Simulation summary

Calculations on the gas-phase ion-pair formation e⁻ + 1,3-C4H6 → C2H3⁺ + C2H3⁻ + e⁻ (parent molecule: 1,3-butadiene) with PBE0-D3(BJ)//ωB97X-D3(BJ) (remark: not checked against measurements) yield a thermochemical threshold energy at 0 K of 13.05 eV. With r2SCAN-D4//ωB97X-D3(BJ), we obtain for the gas-phase dissociative ionization e⁻ + RhCp(CO) → Rh(CO) + Cp⁺ + 2 e⁻ (remark: not checked against measurements; a ground state's spin is unsure) a thermochemical threshold energy at 0 K of 11.22 eV. Calculations on the gas-phase dissociative ionization e⁻ + Se(SH) → Se⁺ + SH + 2 e⁻ with r2SCAN-D4//ωB97X-D3(BJ) (remark: not checked against measurements) yield a thermochemical threshold energy at 0 K of 12.64 eV. Calculations on the gas-phase ion-pair formation e⁻ + In(dmp) → In⁻ + dmp⁺ (rearranged) + e⁻ (dmp: 3-dimethylaminopropyl) with B2GP-PLYP-D3(BJ)//ωB97X-D3(BJ) (remark: not checked against measurements; an atom's spin-orbit lowering may be too small) yield a thermochemical threshold energy at 0 K of 7.21 eV. Calculations on the gas-phase dissociative ionization e⁻ + NbO(OMe) → Nb(OMe) + O⁺ + 2 e⁻ with r2SCAN-D4//ωB97X-D3(BJ) (remark: not checked against measurements) yield a thermochemical threshold energy at 0 K of 21.22 eV. Calculations on the gas-phase dissociative ionization e⁻ + SOCl2 → SCl2⁺ + O + 2 e⁻ with B2GP-PLYP-D3(BJ)//ωB97X-D3(BJ) (remark: not checked against measurements) yield a thermochemical threshold energy at 0 K of 13.70 eV. Calculations on the gas-phase dissociative ionization e⁻ + CH2Cl2 → CH2Cl⁺ + Cl + 2 e⁻ with r2SCAN-D4//ωB97X-D3(BJ) yield a thermochemical threshold energy at 0 K of 12.12 eV. Calculations on the dissociative ionization channel e⁻ + SnH2I → SnH2⁺ + I + 2e⁻ (gas phase, cation as an ion–neutral complex) with B2GP-PLYP-D3(BJ)//ωB97X-D3(BJ) (remark: not checked against measurements) yield a thermochemical threshold energy at 0 K of 9.37 eV. With CCSD(T)//ωB97X-D3(BJ), we obtain for the gas-phase dissociative ionization e⁻ + HfFCl2 → HfCl2⁺ + F + 2 e⁻ (remark: not checked against measurements) a thermochemical threshold energy at 0 K of 14.35 eV. With r2SCAN-D4//ωB97X-D3(BJ), we obtain for the gas-phase dissociative ionization e⁻ + InCl2(Me-amd) → InCl2 + Me-amd⁺ (rearranged) + 2 e⁻ (Me-amd: N,N'-dimethylacetamidinato) (remark: not checked against measurements) a thermochemical threshold energy at 0 K of 11.52 eV. Calculations on the gas-phase dissociative electron attachment e⁻ + ZnEtCl → ZnCl + C2H5⁻ with ωB97M-V//ωB97X-D3(BJ) (remark: not checked against measurements) yield a thermochemical threshold energy at 0 K of 3.20 eV. With B2GP-PLYP-D3(BJ)//ωB97X-D3(BJ), we obtain for the reaction Nb(NH2)2(g) + e⁻ → Nb(NH2)(g) + NH2⁻(g) (remark: not checked against measurements) a thermochemical threshold energy at 0 K of 3.43 eV. Calculations on the gas-phase reaction e + TeO(OH) → Te(OH) + O⁺ + 2e with ωB97M-V//ωB97X-D3(BJ) (remark: not checked against measurements) yield a thermochemical threshold energy at 0 K of 17.48 eV. With r2SCAN-D4//ωB97X-D3(BJ), we obtain for the gas-phase dissociative electron attachment e⁻ + FeCl(CO)3 → FeCl(CO)2⁻ + CO (remark: not checked against measurements; the double hybrid and the other functionals disagree; a ground state's spin is unsure) a thermochemical threshold energy at 0 K of -1.27 eV. With r2SCAN-D4//ωB97X-D3(BJ), we obtain for dissociative electron attachment to gas-phase CCl2 yielding CCl⁻ + Cl (remark: not checked against measurements) a thermochemical threshold energy at 0 K of 1.99 eV. With PBE0-D3(BJ)//ωB97X-D3(BJ), we obtain for the gas-phase ion-pair formation e⁻ + NbCl4(NHMe) → NbCl3(NHMe)⁺ + Cl⁻ + e⁻ (remark: not checked against measurements) a thermochemical threshold energy at 0 K of 6.67 eV. Calculations on the gas-phase dissociative electron attachment e⁻ + InMe2(CH2Ph) → InMe2 + CH2Ph⁻ with ωB97M-V//ωB97X-D3(BJ) (remark: not checked against measurements) yield a thermochemical threshold energy at 0 K of 1.40 eV. With CCSD(T)//ωB97X-D3(BJ), we obtain for the gas-phase dissociative electron attachment e⁻ + In(NMe2)2 → In(NMe2)⁻ + NMe2 (remark: not checked against measurements) a thermochemical threshold energy at 0 K of 0.51 eV. With r2SCAN-D4//ωB97X-D3(BJ), we obtain for the gas-phase dissociative ionization e⁻ + MgCpBr → MgBr⁺ + Cp + 2 e⁻ (remark: not checked against measurements) a thermochemical threshold energy at 0 K of 11.12 eV. Calculations on the gas-phase reaction e + CF3SO3H → CF2SO2OH + F⁺ + 2e (parent molecule: trifluoromethanesulfonic acid) with PBE0-D3(BJ)//ωB97X-D3(BJ) (remark: not checked against measurements) yield a thermochemical threshold energy at 0 K of 22.50 eV. With PBE0-D3(BJ)//ωB97X-D3(BJ), we obtain for the gas-phase dissociative electron attachment e⁻ + SnH3Ph → SnH2Ph⁻ + H (remark: not checked against measurements) a thermochemical threshold energy at 0 K of 1.12 eV. With B2GP-PLYP-D3(BJ)//ωB97X-D3(BJ), we obtain for the Br⁻ + SiClI2⁺ ion-pair channel of gas-phase SiClBrI2 under electron impact (remark: not checked against measurements) a thermochemical threshold energy at 0 K of 7.75 eV. Calculations on the gas-phase electron-impact dissociative ionization e + MoOCl(NH2) → MoCl(NH2)⁺ + O + 2e with ωB97M-V//ωB97X-D3(BJ) (remark: not checked against measurements; a ground state's spin is unsure) yield a thermochemical threshold energy at 0 K of 14.09 eV. With PBE0-D3(BJ)//ωB97X-D3(BJ), we obtain for the gas-phase ion-pair formation e⁻ + In(vinyl)3 → In(vinyl)2⁺ + C2H3⁻ + e⁻ (remark: not checked against measurements) a thermochemical threshold energy at 0 K of 8.36 eV.